Computed values

With rev-vdW-DF2, we obtain for the band of the bend of OH bonded to Si (the higher in wavenumber of 2 such; one mode per cell) at the reacting site after the step O-HfCl3* + NH3 → O-HfCl2(NH2)* + HCl (earlier: HfCl4 binds at O-H and loses Cl as HCl) on α-cristobalite SiO2(101) with a single-silanol density of 4.9 nm⁻² (cell area 1.6 nm²) (remark: such values missed their lab check in r2SCAN+rVV10; the product may have lower forms) a harmonic wavenumber of 1141 cm-1.
With r²SCAN+rVV10, we obtain for GaCl3 on H-covered Ru(0001) (θ_H = 1 ML, fcc hollows) (molecular adsorbate, areal density 0.99 nm⁻²) a net Bader charge on the adsorbate of -0.25 e and a work function change on adsorption of 1.29 eV.